First-principles data

1. cubic Cu<sub>4</sub>ICl<sub>3</sub> (space group P-43m), (111) in-plane biaxial strain of -2%: GGA-PBEsol (remark: without LO-TO splitting) highest optical phonon frequency at Γ 248 cm^-1